First-principles data

When the neutral Va_Cd defect (next to 3 S and 1 Se) in Cd5S2Se2Te (P1, #1) (30-atom cell, from the pure elements) is calculated with hybrid DFT (HSE06) (remark: doubtful: it includes the strain energy of another functional's geometry), the energy of formation is 4.66 eV.
When the neutral Co_Ti defect (next to 1 Co, 5 Cu and 8 Ti) in Ti4RuCoCu2 (P4mm, #99) (32-atom cell, from the pure elements) is calculated with DFT (PBEsol), the energy of formation is 0.60 eV.
We ran hybrid DFT (HSE06) on the neutral Va_Ta defect (15-fold site) in Ta4V3 (P6/mmm, #191) (28-atom cell, V-rich) (remark: doubtful: it includes the strain energy of another functional's geometry) and found that its energy of formation is 4.83 eV.
We ran DFT (r2SCAN) on a neutral Zn vacancy (next to 4 Se) in Cd2Zn2SSe3 (P3m1) (32-atom cell, from the pure elements) and found that its energy of formation is 3.77 eV.
When the neutral Va_Rh defect in CaMg8Rh4 (C2/m, #12) (26-atom cell, from the pure elements) is calculated with r2SCAN+D3(BJ) (remark: doubtful: it includes the strain energy of another functional's geometry), the energy of formation is 2.11 eV.
When the neutral Ni_Si defect in Y2NiAl4Si2 (I4/mmm, #139) (36-atom cell, from the pure elements) is calculated with TM (remark: doubtful: it includes the strain energy of another functional's geometry), the energy of formation is 0.47 eV.
We ran DFT (PBEsol) on a neutral La interstitial in LaRu2GeP (I4mm) (25-atom cell, from the pure elements) and found that its energy of formation is 6.21 eV.
When the neutral Va_In defect in SrCa2In2Ge (Cmcm, #63) (36-atom cell, from the pure elements) is calculated with r2SCAN+D3(BJ), the energy of formation is 1.60 eV.
We ran DFT (r2SCAN) on the neutral Va_Sn defect in Sr2Zn6Sn3 (P31m, #157) (33-atom cell, from the pure elements) (remark: doubtful: it includes the strain energy of another functional's geometry) and found that its energy of formation is 1.05 eV.
We ran PET-OMat-S (machine-learned potential) on the neutral Ca_i defect in Cs2CaH4 (I4/mmm, #139) (35-atom cell, from the pure elements) and found that its energy of formation is 2.36 eV.
When the neutral Cu_i defect in Ga3Al3P4As2 (P-4m2, #115) (24-atom cell, from the pure elements) is calculated with DFT (PBEsol), the energy of formation is 1.68 eV.
We ran WC on the neutral Va_Pb defect (site 1 of 2) in Pb4SnTe5 (Immm, #71) (30-atom cell, from the pure elements) (remark: doubtful: it includes the strain energy of another functional's geometry) and found that its energy of formation is 2.10 eV.